Simulation summary

compound, space group, case, functional, result
PbCdSeTe, P1, "neutral Pb-on-Se antisite (next to 1 Cd and 2 Pb), 36-atom cell", vdW-DF-C09, computed gap between the highest occupied and lowest unoccupied levels 0.000 eV
Sr2Co2O5, Cm, "Mn substituting for Co (site 1 of 2), 1 in 8", HSE, DOS within ~0.4 eV of EF 0.067 states/eV per atom; spin polarization near the Fermi level 62.38 %; net spin magnetic moment per cell 18 μ_B; largest on-site spin moment 3.089 μ_B
CaLaCo4As4, "P4/mmm, No. 123", "(101) slab, 14.8-Å-thick slab", PET-OMat-S (machine-learned potential), surface energy γ 0.90 J/m2
Ag3Zn2Al6, "R-3m, No. 166", "Ga incorporated on the Al sublattice (next to 9 Al and 3 Zn), on 1 of 24 sublattice sites", r²SCAN, lattice parameter along the a axis 2.894 Å; cell length c 73.02 Å; avg. dopant–NN distance (12 neighbors) 2.833 Å; atomic volume change ΔΩ/Ω0 0.063 %
Ag2InSbSe4, Aem2, -, HSE, lattice parameter along the a axis 8.289 Å; b 8.348 Å; cell length c 13.35 Å; crystallographic density Dx 5.523 g/cc; mean nearest-neighbour distance 2.605 Å; mean Sb–neighbor distance (4 nearest neighbors) 2.761 Å
MgS, "P42/mnm, No. 136", "(100) slab, 10.2-Å-thick slab", r²SCAN, ionization potential (IP) 6.91 eV
ordered SrPdSi0.5Ge2.5, "Amm2, No. 38", -, r²SCAN, mean Ge–neighbor distance (4 nearest neighbors) 2.607 Å
Mg4Au3Ga, P4/mmm, "(110) surface, 6.9 Å film", HSE, computed bandgap energy 0.00 eV